Calculated properties

Formula & Symmetry & Method & Effective mass of electrons [m0] \\
\hline
Ta$_{2}$GaInO$_{8}$ & Cm & PBEsol & 0.72 \\
Mg2HgZn2Te5 & I-4m2 & r²SCAN-L & 0.14 \\